First-principles data

Crystal; Case; Method; Remark; Highest-frequency H vibrational mode (harmonic) [cm-1]; Bader charge of H [e]
interstitial H in amorphous In-Ga-Zn oxide (In:Ga:Zn = 3:1:1); charge -1, with H bonded to In at 1.80 Å, In at 2.18 Å, and 2.56 Å from the nearest O; r2SCAN; "a learned potential made the glass; this method's wavenumbers just missed their lab check"; 1480; -0.40